Simulation summary

the LiGa(111) [Fd-3m]/Ni2Si(101) [Pnma] interface was studied in r²SCAN+rVV10, where its ideal work of separation equals 1.93 J/m^2, its closest atomic contact across the interface equals 2.31 Å and its work function difference (LiGa minus Ni2Si) equals -1.96 eV. Within DFT-r2SCAN, TiAl2 on Ge(110) is found to have a γ_int of 1.01 J/m^2. the Ru3Pd/a-Al2O3 interface was studied in r²SCAN with HSE06 band edges (remark: a learned potential made the glass; doubtful), where its p-type barrier height equals 3.686 eV. Within r²SCAN+rVV10, the Sc3InN(111) [Pm-3m]/SiS2(100) [Ibam] interface (remark: this method failed a lab check: work of separation) is found to have an ideal work of separation of 1.07 J/m^2. Within r²SCAN+rVV10 with HSE06 band edges, AlInP2(100) [P-4m2] [zincblende (110)] deposited on AgInS2(110) [I-42d] (remark: not checked against measurements) is found to have a valence band offset of AlInP2 with respect to AgInS2 of 0.36 eV and a conduction band offset of AlInP2 with respect to AgInS2 of 1.10 eV. Within r²SCAN+rVV10 with HSE06 band edges, Ni(111) on Sr-ended SrHfO3(101) (orthorhombic perovskite structure) is found to have an n-type barrier height of 2.73 eV. Within r²SCAN+rVV10, the KSmS2(0001) [R-3m]/Ag2BaGeS4(100) [I-42m] interface is found to have an ideal work of separation of 0.23 J/m^2, a closest atomic contact across the interface of 3.29 Å and an interface dipole Δ of -1.95 eV. the interface between TaPt3 and 6H-SiC(0001) was studied in r²SCAN with HSE06 band edges (remark: this method failed its lab check), where its n-type barrier height equals 1.25 eV and its p-type barrier height equals 1.66 eV.